Q: What does a mean-field microkinetic model on r²SCAN+rVV10//rev-vdW-DF2 (worse than guessing on published processes) give for thermal atomic layer deposition of Mo on Mo(111) using MoCl5, O2 and H2, pulsed in that order (doses: 10 Pa for 2 s then 100 Pa for 10 s then 100 Pa for 10 s, with 5 s purges) (remark: this model missed its lab check; saturation is unsure, as dense layers rebuild the surface; no growth of Mo, with solid MoO2 favoured; that may be false, as this functional puts deposition too far uphill)?
A: The net growth per cycle of molybdenum at a deposition temperature of 100 °C is 0.00 atoms/nm², the net growth per cycle of molybdenum at a deposition temperature of 200 °C is 0.00 atoms/nm² and the net growth per cycle of molybdenum at a deposition temperature of 300 °C is 0.00 atoms/nm².